First-principles data

Crystal & Case & Functional & Remark & Nearest-neighbor distance of Sn [Å] \\
\hline
extra Sn atom in porous organosilicate dielectric (SiCOH) with 2 CH3 : 3 Si & charge +1, mean over cells' lowest sites & r²SCAN & this method missed its lab check; the glass is a bond-switching model & 2.42 \\